Computed values

Bi3Sn2In3Au7 (P3m1, no. 156) was studied in PBE, where its electronic density of states near the Fermi level (within about 0.4 eV) equals 0.425 states/eV per atom.

Nb3HfO8 (P-42m, no. 111) was studied in PBEsol, where its electronic density of states near the Fermi level (within about 0.4 eV) equals 0.739 states/eV per atom.

Sc2Ba2CuO6 (I4/mmm) was studied in vdW-DF-C09, where its electronic density of states near the Fermi level (within about 0.4 eV) equals 0.112 states/eV per atom.

Within LDA, MoTaS4 (P-3m1, no. 164) is found to have an electronic density of states near the Fermi level (within about 0.4 eV) of 0.321 states/eV per atom.